Simulation summary

crystal & symmetry & system & functional & remark & calculated smallest direct gap [eV] \\
\hline
LiH$_2$N & C2/c & - & GW (G₀W₀@r²SCAN) & - & 5.239 \\
SnTaNbO$_6$ & Cm & (010)-oriented surface, 7.7 Å film & WC & - & 2.776 \\
CuBSSe & Cc & (010)-oriented surface, 14.4 Å film & hybrid DFT (HSE06) & - & 2.421 \\
LiO2Cl & P42/ncm & sheet, 2 layers & GW (G₀W₀@PBEsol) & doubtful & 6.562 \\